Simulation summary

We ran r2SCAN with HSE06 band edges on a substitutional magnesium impurity at the aluminum site in Al2ZnGeN4 (I-42m) (equilibrated with the crystal's decomposition phases) (remark: further charges may be stable) and found that its ΔEf(q = 0) with the Fermi energy at the VBM is 2.53 eV and its ΔEf(q = -1) with the Fermi energy at the VBM is 3.33 eV.
We ran HSE06 on a substitutionally disordered alloy of MoSe1.257S0.743 (R3m) and found that its theoretical bandgap is 1.4 eV.
When the (111) surface of Sr2MgWO6 (Fm-3m) (ending in half a plane of Mg over SrO3, from the bulk band edges) is calculated with r²SCAN, the electron affinity (EA) is 1.0 eV.
We ran r2SCAN with HSE06 band edges on Ga on Si's site in Fe2TiSi (Fm-3m) (in the growth that favours it most) and found that its ΔEf(q = 0) with the Fermi energy at the VBM is 0.93 eV and its ΔEf(q = -1) with the Fermi energy at the VBM is 0.93 eV.
When an arsenic antisite on the gallium site in α-quartz-type gallium orthoarsenate (P3_121) (at the defect's most favorable μ limit) is calculated with r2SCAN with HSE06 band edges (remark: further charges may be stable), the formation energy with the Fermi level at midgap is 0.93 eV.
We ran r²SCAN on the (101) facet of MnLaN2 (Pmmn) (terminated by La over MnN) (remark: The ionisation energy lies outside the usual range, so it may be wrong) and found that its outward relaxation of surface La atoms relative to the slab center is -0.09 Å.
We ran r2SCAN with HSE06 band edges on Ti on Nb's site in Sr2NbN3 (C2/c) and found that its unpaired-spin count for q = +3 is 0.00, its unpaired-spin count for q = +2 is 1, its unpaired-spin count for q = +1 is 0.00, its unpaired-spin count for q = 0 is 1 and its unpaired-spin count for q = -1 is 0.00.
When the (010) facet of IrSiSe (P2_1/c) (terminated by Si over Se, from the bulk band edges) is calculated with HSE06, the electron affinity (EA) is 4.4 eV.